Simulation summary

Cs2CuMnCl6 in P4/nmm; r2SCAN+U+rVV10; V/N: 25.6 Å3/atom
Pd₆Ti₅Sc in Immm; r2SCAN; V/N: 15.9 Å3/atom
ScAl2Ge in P4/mmm; r2SCAN; V/N: 17.3 Å3/atom
SrAsO₃ in Cm; r2SCAN; V/N: 16.4 Å3/atom